Computed values

## SrNaP (space group P-62m), biaxially strained by +1% in the (0001) plane
DFT (PBEsol) results
softest optical mode frequency at q = 0 (negative if unstable): 90.32 cm^-1

## ordered Ga0.25Al0.75As (space group Amm2)
PET-MAD-S 1.6 (machine-learned potential) results
V/N: 22.9 Å³ per atom